Within r²SCANh, MnIrO$_4$ (I4$_1$md, No. 109) (remark: the magnetic order is undecided) is found to have a magnetic moment per atom of 0.0 μB per atom.

Within HSE, BeTe (F$\bar{4}$3m, No. 216) is found to have a calculated minimum direct band gap of 4.48 eV and a calculated SOC-corrected band gap of 2.35 eV. Measurements on BeTe (F-43m) find a smallest direct gap of 4.1 eV (298 K) and a band gap of 2.8 eV.

The (111) surface of Ca2TiO4 (Pbam) was studied in G0W0@r²SCAN, with the vacuum from r²SCAN (remark: the crystal distorts in a learned potential), where its depth of the G0W0 quasiparticle conduction band edge below the vacuum level equals 1.07 eV and its ionisation energy of the most stable surface (G₀W₀) equals 5.93 eV.

Within r²SCAN+rVV10, CaMgSb$_2$ (Pnma, No. 62) is found to have a volumetric mass density of 4.64 g/cc, a signed distance to the hull of all other phases (positive above) of 43 meV/atom, a cohesive energy of 3.19 eV atom⁻¹ and a Fermi-level density of states of 0.03 per eV per atom.

a (100)-oriented V$_6$IrSi surface (Pm$\bar{3}$, No. 200) was studied in r²SCAN, where its surface energy σ equals 2.7 J/m^2.

Within r²SCAN, BiIrO4 (P21/c) is found to have a volumetric mass density of 10.20 g/cc, a signed distance to the hull of all other phases (positive above) of 28 meV/atom, a cohesive energy of 4.48 eV atom⁻¹ and a Fermi-level density of states of 0.44 per eV per atom.

CoIr3 (I4/mmm) was studied in r²SCAN, where its magnetic moment per atom equals 0.7 μB per atom.

Within rev-vdW-DF2, Ba$_2$CaO$_3$ (P$\bar{3}$m1, No. 164) is found to have a formation energy of -2.8 eV atom⁻¹.

Bi2Cu5B4O14 (P-1) was studied in r²SCAN, where its magnetic moment per atom equals 0.0 μB per atom.

RaCo$_2$V$_2$O$_8$ (I4$_1$/acd, No. 142) was studied in r²SCAN+U, where its calculated band gap equals 2.9 eV.

YCo$_6$P$_4$ (P$\bar{6}$m2, No. 187) was studied in r²SCAN, where its compression modulus equals 200 GPa.

LiNbO3-type LiReO$_3$ was studied in r²SCAN+rVV10, where its V/N equals 10 A^3/atom.

CeCrSbO$_6$ (P$\bar{3}$1c, No. 163) was studied in r²SCAN+U, where its formation energy equals -2.6 eV atom⁻¹.

a (20$\bar{1}$)-oriented ordered In$_{0.5}$Ga$_{1.5}$O$_3$ surface (Cm, No. 8) was studied in r²SCAN, where its surface energy σ equals 0.9 J/m^2.

Cs12YHg12Sb11Se36 (Cm) (no spin) was studied in HSEsol, where its volumetric mass density equals 5.97 g/cc.

Within r²SCAN+U, the (010) surface of LaSm3Fe4O12 (Pm) is found to have a surface energy σ of 1.4 J/m^2.